First-principles data

* MgFeO2 (space group I41/amd, No. 141): HSE06 hybrid DFT calculated smallest direct gap 2.94 eV, mass density 4.80 g/cm3, E_compound − E_competing phases 9 meV/atom
* bismuth oxide (space group P-421c, No. 114): HSE06 hybrid DFT calculated smallest direct gap 2.66 eV, bandgap calculated with spin–orbit coupling (SOC) 2.47 eV; vs experiment: band gap 2.58 eV (β, tetragonal)
* Ca2ZrO4 (space group Pbam, No. 55): HSE06 hybrid DFT calculated smallest direct gap 5.47 eV, bandgap calculated with spin–orbit coupling (SOC) 5.47 eV
* MgNi2O4 (space group Imma): r2SCANh calculated smallest direct gap 2.08 eV, mass density 4.97 g/cm3, E_compound − E_competing phases 4 meV/atom
* potassium bismuthate (space group P-3c1, No. 165): HSE06 hybrid DFT calculated smallest direct gap 2.82 eV, mass density 5.73 g/cm3
* FrRbS (space group P-62m, No. 189): HSE06 hybrid DFT calculated smallest direct gap 2.51 eV, bandgap calculated with spin–orbit coupling (SOC) 2.48 eV
* SrBi2O4 (space group Pnma): HSE06 hybrid DFT calculated smallest direct gap 2.55 eV
* Sr2Ti2As2OF2 (space group I4/mmm): HSE06 hybrid DFT calculated smallest direct gap 0.68 eV